First-principles data

[Boltzmann equation in r²SCAN] Mg4Nb2O9 [P-3c1]: share of the lattice thermal conductivity that is tunnelling between modes at 300 K by the Boltzmann equation in r2SCAN = 8.22 %, ratio of the lattice thermal conductivity in r2SCAN at 300 K in the best direction to that in the worst = 1.07, lattice thermal conductivity in r2SCAN at 300 K in the worst direction = 7.44 W/(m K), mean width of the phonons, as a share of their frequency, in r2SCAN at 300 K = 1.8 %, mean lattice thermal conductivity at 300 K by the Boltzmann equation in r2SCAN = 7.61 W/(m K)
[derived from AMSET without the carriers' screening of phonons (r²SCAN's bands fitted to HSE06's, with spin-orbit coupling), and from the phonons' Boltzmann equation (r²SCAN+rVV10)] BiClO2Sr [Cmcm]: peak figure of merit with electrons at 900 K for the lattice scaled from 300 K = 0.263
[r2SCAN] Ag2Cu3 [I4/mmm]: net moment = 0.00 μB/atom
[r2SCAN] AlN(3 3 1) surface [F-43m] (remark: may be polar): surface energy = 3.30 J/m2
[the bands' velocities (r²SCAN, with PBEsol's spin-orbit correction)] As2TeY3 [I4/mmm]: plasma energy in r2SCAN, with any correction for spin-orbit coupling = 4.11 eV
[r2SCAN] CaPd [Cmcm]: volume = 23.1 Å³/atom
[derived from HSE06+D3, and from the Bethe-Salpeter equation (on r²SCAN's bands, from G0W0's gap), with any spin-orbit correction] C3H8ON2F [P1]: photon energy of the first bright exciton, with its try's spin-orbit shift = 7.29 eV
[r²SCAN+U] CoO10P2V2 [P21/c]: shear modulus = 57 GPa, Young's modulus = 146 GPa
[r²SCAN+rVV10] bct Sn [I4/mmm]: density = 7.33 g/cm³, energy above competing phases = 176 meV/atom, cohesive energy = 3.24 eV/atom, states at Fermi level = 0.50 per eV per atom; vs lab value: Sn (I41/amd): density = 7304 kg/m³ (293 K); Sn (white tin, I41/amd): cohesive energy = 3.13 eV per atom (heat of sublimation)
[r²SCAN+rVV10] Cd4HgTe5(2 1 0) surface [I-4]: surface energy = 0.35 J/m2
[r²SCAN+rVV10] hexagonal In2S4Zn(0001) surface [P-3m1]: ionization energy = 4.94 eV
[r²SCAN+rVV10] Ta3Mo3N4 [P4mm]: ratio of the second-greatest to the greatest of the three principal plasma energies = 1, share of sunlight that a flat surface absorbs = 43 %, transmittance of daylight through a film 10 nm thick = 25 %, plasmonic quality −ε1/ε2 at 1550 nm = 0.51, reflectance at 1550 nm = 72 %, contrast of the reflectance between polarisations at 1550 nm = 29 points